Q: What does r²SCAN+rVV10 give for a C atom (bonded to 2 F and C, and to N of the surface; one of 2 alike) of intact adsorbed hexafluorobutadiene on clean GaN(10-10) (coverage 1.01 per nm²)?
A: The shortest bond length C-F is 1.37 Å, the longest bond length C-F is 1.39 Å, the bond length C-C is 1.55 Å, the bond length C-N (to the surface) is 1.43 Å and the height above the adsorbate-free surface's top heavy atom is 1.4 Å.